{"compound": "β-Si3N4(0001) slab carrying 6.0 NH2 and 6.0 NH per square nanometer", "system": "recoil ejection of Si(NH2) from the surface, center-of-mass impulse on Si(NH2) along the outward normal, with its Si atom 2.27 Å below the highest atom and 3 Si-N bonds to the substrate, cell area 1.50 nm², T = 0 K", "method": "DFT (r2SCAN)", "remark": "on a coarse k-mesh that may miss the band edges", "theoretical band gap Eg of the slab prior to recoil [eV]": 4.03}